We ran PBEsol on Pd3Bi2Se2 (C2/m) (+1% biaxial strain in the (010) plane) and found that its density of states within about 0.4 eV of the Fermi level is 0.333 states/eV per atom, its energy relative to the unstrained cell is 1.125 meV/atom and its mean in-plane stress, positive in tension is 0.912 GPa.